Computed values

compound & symmetry & system & theory & remark & result \\
\hline
AgIn3P2Te2 & P-4m2, no. 115 & substitutional Pb impurity at the In site (PbIn) (next to 2 P and 2 Te), 1 of 12 replaced & HSE & doubtful: it includes the strain energy of another functional's geometry & substitution energy 1.43 eV \\
VCo3Se4 & P-43m, no. 215 & substitutional As impurity at the Se site (As_Se), 12.5% As-doped & r²SCAN & - & lattice constant a 5.291 Å; mean distance from the doped site to its 4 nearest neighbours 2.330 Å; change in volume per atom -0.423 % \\
YbRu2P2 & I4/mmm, no. 139 & neutral antisite Ru on the P sublattice (RuP), 25-atom host supercell, chemical potentials taken from the elemental phases & HSE & doubtful: it includes the strain energy of another functional's geometry & formation energy 4.02 eV \\
La6PtZn5 & C2/m, no. 12 & neutral Zn self-interstitial (Zn_i), calculated in a cell of 36 atoms & AM05 & - & density of states within about 0.4 eV of the Fermi level 0.848 states/eV per atom \\